With r2SCAN meta-GGA, we obtain for YThB5 in P21/c a shear modulus of 69 GPa and a Young's modulus (Y) of 177 GPa.
With r2SCAN meta-GGA, we obtain for CuBS2 in Cc a ΔEf of -0.38 eV atom⁻¹.
Calculations on Ta2WRu in Fm-3m with r2SCAN meta-GGA yield a shear modulus of 128 GPa and a Young's modulus (Y) of 332 GPa.
With r2SCAN meta-GGA, we obtain for Al3CuNiGe in R3m a magnetic moment of 0.00 μB/atom.
With r2SCAN meta-GGA, we obtain for a (100)-oriented Ga4GeO4 surface in I-4 an ionization potential (IP) of 5.39 eV.
With r2SCAN meta-GGA, we obtain for the (012) surface of ThSnNSeI in Pmmn (remark: perhaps lowered by a distortion) a surface energy γ of 0.50 J/m^2.
With r2SCAN meta-GGA, we obtain for a (100)-oriented Fe4MnY surface in F-43m a surface energy γ of 1.66 J/m^2.
With r2SCAN meta-GGA, we obtain for AlGa2InMg4Sr2N8 in P2/m a volume per atom of 13.2 Å3/atom.